First-principles data

ordered Ba0.5Sr0.5TiO3 (#225) | HSE03 (remark: doubtful: it includes the strain energy of another functional's geometry) | energy of mixing from SrTiO3 and BaTiO3 in the Pm-3m structure 6.276 meV/atom